First-principles data

* orthorhombic GaAlO₃ in #33: r2SCAN C11 396 GPa, C12 167 GPa, C13 135 GPa, C22 323 GPa, C23 130 GPa, C33 328 GPa
* orthorhombic SrCaMgBi₂ in #36: r²SCAN+rVV10 and r²SCAN C11 82.6 GPa, C12 30.3 GPa, C13 21.7 GPa, C22 64.8 GPa, C23 14.6 GPa, C33 47.9 GPa
* orthorhombic Mg₂HgS₃ in #43: r2SCAN C44 27.8 GPa, C55 27.9 GPa, C66 10.3 GPa
* cubic TiRhAs in #216: r2SCAN C11 229 GPa, C12 142 GPa, C44 76.9 GPa
* SrMg3SnN4 in Cm: r2SCAN C46 -3.3 GPa
* tetragonal tantalum mononitride in #109: r2SCAN C11 783 GPa, C12 167 GPa, C13 157 GPa, C33 709 GPa, C44 249 GPa, C66 263 GPa
* monoclinic AgZnInTe₃ in #8: r²SCAN+rVV10 and r²SCAN C11 79.5 GPa, C12 29.3 GPa, C13 34.3 GPa, C22 71.0 GPa, C23 37.5 GPa, C33 68.2 GPa
* monoclinic MgCrP₂O₇ in #5: r²SCAN+U and HSE06 C46 23.4 GPa
* BaTeS3 in Pna21: r²SCAN+rVV10 and r²SCAN C44 14.2 GPa, C55 16.5 GPa, C66 20.4 GPa
* Be2GeSiN4 in I-4: r2SCAN C11 363 GPa, C12 145 GPa, C13 152 GPa, C33 391 GPa, C44 229 GPa, C66 222 GPa
* tetragonal ZnMnAl₄Se₈ in #81: r²SCAN+rVV10 and HSE06 C11 63.4 GPa, C12 30.4 GPa, C13 36.8 GPa, C33 67.0 GPa, C44 36.1 GPa, C66 32.3 GPa
* Dion–Jacobson layered perovskite CsBiNb₂O₇: r2SCAN C11 80.4 GPa, C12 39.7 GPa, C13 38.2 GPa, C22 145 GPa, C23 33.5 GPa, C33 133 GPa
* MnGaAlSe4 in I-4: r²SCAN+rVV10 and HSE06 C16 1.5 GPa
* tetragonal Cu₄CdZnSn₂S₈ in #111: r2SCAN C11 97.3 GPa, C12 65.0 GPa, C13 62.6 GPa, C33 97.6 GPa, C44 38.1 GPa, C66 42.5 GPa
* hexagonal Na₃Ca₃GaP₄ in #186: r2SCAN C11 81.8 GPa, C12 31.8 GPa, C13 21.8 GPa, C33 90.7 GPa, C44 24.0 GPa
* CuAu-ordered Ga₂AsP in #115: r2SCAN C11 159 GPa, C12 25.7 GPa, C13 55.2 GPa, C33 130 GPa, C44 66.1 GPa, C66 37.1 GPa
* monoclinic CuCdAlTe₃ in #8: r²SCAN+rVV10 and r²SCAN C46 -5.8 GPa
* La2SeSF2 in P4mm: r2SCAN C11 152 GPa, C12 64.7 GPa, C13 71.0 GPa, C33 123 GPa, C44 45.4 GPa, C66 55.0 GPa
* monoclinic La₃YSc₄O₁₂ in #6: r2SCAN C44 99.6 GPa, C55 83.3 GPa, C66 86.9 GPa, C15 6.8 GPa, C25 -0.9 GPa, C35 1.3 GPa
* monoclinic Au₂In₂Se₃S in #5: r²SCAN+rVV10 and r²SCAN C11 37.4 GPa, C12 29.1 GPa, C13 16.3 GPa, C22 51.5 GPa, C23 27.0 GPa, C33 57.7 GPa
* orthorhombic Mg₂InVN₄ in #31: r2SCAN C44 63.1 GPa, C55 66.9 GPa, C66 59.8 GPa
* tetragonal YBi(PO₄)₂ in #119: r2SCAN C11 242 GPa, C12 35.3 GPa, C13 97.7 GPa, C33 358 GPa, C44 54.2 GPa, C66 10.8 GPa
* orthorhombic Sr₂MnZrS₅ in #36: r²SCAN and PBEsol+U C44 26.8 GPa, C55 29.1 GPa, C66 31.3 GPa
* monoclinic MnS₃O₉ in #9: r²SCAN+U and HSE06 C44 13.5 GPa, C55 12.2 GPa, C66 8.9 GPa, C15 2.2 GPa, C25 3.8 GPa, C35 4.3 GPa